{"compound": "YRuGa3", "space_group": "Pm-3m", "system": "cell and coordinates from the r²SCAN meta-GGA", "method": "LAK + Boltzmann transport with a constant mean free path", "remark": "not checked against measurements", "[ρ(B) − ρ(0)]/ρ(0) (orbital, B ⊥ J, mean of three axes, Bλ = 100 T nm) [%]": 2.3, "[ρ(B) − ρ(0)]/ρ(0) (orbital, B ⊥ J, mean of three axes, Bλ = 1000 T nm) [%]": 46, "longitudinal orbital MR ratio [ρ(B) − ρ(0)]/ρ(0) at Bℓ = 100 T nm, three-axis mean [%]": 0.83, "longitudinal orbital MR ratio [ρ(B) − ρ(0)]/ρ(0) at Bℓ = 1000 T nm, three-axis mean [%]": 11}
{"compound": "monoclinic Nb6C5", "space_group": "C2/m", "system": "r2SCAN structure, axes c < a < b", "method": "HSE06 + Boltzmann transport with a constant mean free path", "remark": "not checked against measurements", "[ρ(B) − ρ(0)]/ρ(0) (orbital, B ⊥ J, mean of three axes, Bλ = 100 T nm) [%]": 2.2, "[ρ(B) − ρ(0)]/ρ(0) (orbital, B ⊥ J, mean of three axes, Bλ = 1000 T nm) [%]": 69, "longitudinal orbital MR ratio [ρ(B) − ρ(0)]/ρ(0) at Bℓ = 100 T nm, three-axis mean [%]": 0.96, "longitudinal orbital MR ratio [ρ(B) − ρ(0)]/ρ(0) at Bℓ = 1000 T nm, three-axis mean [%]": 20}
{"compound": "Y5Si3C", "space_group": "P6_3/mcm", "system": "cell and coordinates from the r²SCAN meta-GGA", "method": "LAK + Boltzmann transport with a constant mean free path", "remark": "not checked against measurements", "[ρ(B) − ρ(0)]/ρ(0) (orbital, B ⊥ J, mean of three axes, Bλ = 100 T nm) [%]": 2.7, "[ρ(B) − ρ(0)]/ρ(0) (orbital, B ⊥ J, mean of three axes, Bλ = 1000 T nm) [%]": 65, "longitudinal orbital MR ratio [ρ(B) − ρ(0)]/ρ(0) at Bℓ = 100 T nm, three-axis mean [%]": 1.4, "longitudinal orbital MR ratio [ρ(B) − ρ(0)]/ρ(0) at Bℓ = 1000 T nm, three-axis mean [%]": 25}
{"compound": "B33 ZrNi", "space_group": "Cmcm", "system": "r²SCAN meta-GGA geometry, axes labelled b, c, a from longest to shortest", "method": "r2SCAN + Boltzmann transport with a constant mean free path", "remark": "not checked against measurements; the lattice has imaginary phonons at 295 K in one or more functionals", "[ρ(B) − ρ(0)]/ρ(0) (orbital, B ⊥ J, mean of three axes, Bλ = 100 T nm) [%]": 1.0, "[ρ(B) − ρ(0)]/ρ(0) (orbital, B ⊥ J, mean of three axes, Bλ = 1000 T nm) [%]": 30, "longitudinal orbital MR ratio [ρ(B) − ρ(0)]/ρ(0) at Bℓ = 100 T nm, three-axis mean [%]": 0.55, "longitudinal orbital MR ratio [ρ(B) − ρ(0)]/ρ(0) at Bℓ = 1000 T nm, three-axis mean [%]": 13}
{"compound": "NbNiB", "space_group": "Cmcm", "system": "r2SCAN structure, axes c < a < b", "method": "HSE06 + Boltzmann transport with a constant mean free path", "remark": "not checked against measurements", "[ρ(B) − ρ(0)]/ρ(0) (orbital, B ⊥ J, mean of three axes, Bλ = 100 T nm) [%]": 2.0, "[ρ(B) − ρ(0)]/ρ(0) (orbital, B ⊥ J, mean of three axes, Bλ = 1000 T nm) [%]": 56, "longitudinal orbital MR ratio [ρ(B) − ρ(0)]/ρ(0) at Bℓ = 100 T nm, three-axis mean [%]": 0.84, "longitudinal orbital MR ratio [ρ(B) − ρ(0)]/ρ(0) at Bℓ = 1000 T nm, three-axis mean [%]": 14}
{"compound": "TiCuSi", "space_group": "Pnma", "system": "r2SCAN structure, axes b < a < c", "method": "LAK + Boltzmann transport with a constant mean free path", "remark": "not checked against measurements", "[ρ(B) − ρ(0)]/ρ(0) (orbital, B ⊥ J, mean of three axes, Bλ = 100 T nm) [%]": 1.5, "[ρ(B) − ρ(0)]/ρ(0) (orbital, B ⊥ J, mean of three axes, Bλ = 1000 T nm) [%]": 44, "longitudinal orbital MR ratio [ρ(B) − ρ(0)]/ρ(0) at Bℓ = 100 T nm, three-axis mean [%]": 0.96, "longitudinal orbital MR ratio [ρ(B) − ρ(0)]/ρ(0) at Bℓ = 1000 T nm, three-axis mean [%]": 27}
{"compound": "SrNi2P4", "space_group": "Fddd", "system": "r2SCAN structure, axes a < b < c", "method": "LAK + Boltzmann transport with a constant mean free path", "remark": "not checked against measurements", "[ρ(B) − ρ(0)]/ρ(0) (orbital, B ⊥ J, mean of three axes, Bλ = 100 T nm) [%]": 2.0, "[ρ(B) − ρ(0)]/ρ(0) (orbital, B ⊥ J, mean of three axes, Bλ = 1000 T nm) [%]": 57, "longitudinal orbital MR ratio [ρ(B) − ρ(0)]/ρ(0) at Bℓ = 100 T nm, three-axis mean [%]": 0.70, "longitudinal orbital MR ratio [ρ(B) − ρ(0)]/ρ(0) at Bℓ = 1000 T nm, three-axis mean [%]": 17}
{"compound": "Ca2Pt2In", "space_group": "C2/c", "system": "relaxed using the r2SCAN functional, b the shortest axis and a the longest", "method": "r2SCAN + Boltzmann transport with a constant mean free path", "remark": "not checked against measurements", "[ρ(B) − ρ(0)]/ρ(0) (orbital, B ⊥ J, mean of three axes, Bλ = 100 T nm) [%]": 3.1, "[ρ(B) − ρ(0)]/ρ(0) (orbital, B ⊥ J, mean of three axes, Bλ = 1000 T nm) [%]": 58, "longitudinal orbital MR ratio [ρ(B) − ρ(0)]/ρ(0) at Bℓ = 100 T nm, three-axis mean [%]": 1.5, "longitudinal orbital MR ratio [ρ(B) − ρ(0)]/ρ(0) at Bℓ = 1000 T nm, three-axis mean [%]": 29}